[HSE] hexagonal Ta₃Zr₃VBi₂ in P6̄2m, hexagonal: ΔE_f = -0.15 eV per atom
[rev-vdW-DF2] monoclinic HfTaPt₂S₈ in P2/m, monoclinic: ΔE_f = -0.86 eV per atom
[r²SCAN] rhombohedral Pb₇S₅Se₂ in R3̄m, rhombohedral: ΔE_f = -0.68 eV per atom
[SevenNet-l3i5 (machine-learned potential)] orthorhombic Ba₄GeTeIBr in Imma, orthorhombic, 100% unlike-species pairs, Imma ordering: ΔE_f = -1.49 eV per atom
[r2SCAN+rVV10] monoclinic Ge₅Se₂I₆ in C2/m, monoclinic: ΔE_f = -0.41 eV per atom
[HSE] orthorhombic Zr₂Te in Cmcm, orthorhombic (remark: doubtful: it includes the strain energy of another functional's geometry): ΔE_f = -0.61 eV per atom
[GGA-PBEsol] orthorhombic RhNiCu₂Al₄ in Imma, orthorhombic: ΔE_f = -0.56 eV per atom
[r²SCAN] trigonal antimony selenide in P3̄m1, trigonal (remark: doubtful: it includes the strain energy of another functional's geometry): ΔE_f = -0.26 eV per atom; vs expt.: Sb2Se3 (orthorhombic, Pnma): formation enthalpy -127.6 kJ/mol (298 K)